Simulation summary

[DFT (PBEsol)] Ru6HfGe4 (P-6m2): single-crystal elastic constant C33 = 302.1 GPa, single-crystal elastic constant C44 = 101.5 GPa, Poisson's ratio νH in the Hill approximation = 0.347, aggregate compressional wave velocity VP = 5.529 km/s, shear sound speed (polycrystalline) = 2.677 km/s, Debye temperature derived from elastic moduli = 364.6 K
[HSE12] Ti2Ge (I4/mcm, #140): single-crystal elastic constant C33 = 314.8 GPa, single-crystal elastic constant C44 = 45.42 GPa, Poisson's ratio νH in the Hill approximation = 0.295, aggregate compressional wave velocity VP = 6.509 km/s, shear sound speed (polycrystalline) = 3.510 km/s, Debye temperature derived from elastic moduli = 464.2 K